{"compound": "Au2Sb", "space_group": "P63/mmc", "method": "MACE-MPA-0 (machine-learned potential)", "volume [Å3/atom]": 22.7}
{"compound": "RhCo3Pt2", "space_group": "P2/m", "method": "DFT (PBEsol)", "volume [Å3/atom]": 12.7}
{"compound": "TiAuAl", "space_group": "F-43m", "method": "DFT (r2SCAN)", "volume [Å3/atom]": 18.6}
{"compound": "Cs2Y2MgZnSe6", "space_group": "Amm2", "method": "DFT (PBEsol)", "volume [Å3/atom]": 29.9}
{"compound": "ordered InTe0.5Se0.5", "space_group": "Cm", "system": "+1% uniaxial strain parallel to [010]", "method": "r2SCAN+D3(BJ)", "volume [Å3/atom]": 30.1}
{"compound": "InSe", "space_group": "Pnnm", "method": "PET-OMAD-S (machine-learned potential)", "volume [Å3/atom]": 25.6}
{"compound": "NaZr2BiTe2", "space_group": "R-3m", "method": "DFT (LDA)", "volume [Å3/atom]": 26.6}
{"compound": "Cu6SnWSe4S4", "space_group": "Imm2", "system": "+0.8% biaxial strain in the (010) plane", "method": "DFT (r2SCAN)", "volume [Å3/atom]": 21.3}
{"compound": "Li2TiN2", "space_group": "P-3m1", "method": "PET-MAD-S 1.6 (machine-learned potential)", "volume [Å3/atom]": 8.8}
{"compound": "CaCdF4", "space_group": "P4/mmm", "method": "vdW-DF-cx", "volume [Å3/atom]": 13.2}
{"compound": "SnGe2SiTe8", "space_group": "P-4", "method": "optB88-vdW", "remark": "doubtful: it relaxed to a cell whose proportions differ from the given one's by over 8%", "volume [Å3/atom]": 36.0}
{"compound": "LaAg4Al2", "space_group": "I4/mmm", "method": "DFT (r2SCAN)", "volume [Å3/atom]": 19.3}
{"compound": "TiSiO4", "space_group": "P2/c", "method": "r2SCAN+rVV10", "volume [Å3/atom]": 8.8}
{"compound": "SnCdTe2", "space_group": "P3m1", "method": "r2SCAN+rVV10", "volume [Å3/atom]": 36.8}
{"compound": "BaTiMnAs2O", "space_group": "Pmmm", "method": "HISS", "remark": "doubtful", "volume [Å3/atom]": 20.0}
{"compound": "Rb2PbI4", "space_group": "C2/m", "method": "DFT (PBEsol)", "volume [Å3/atom]": 43.8}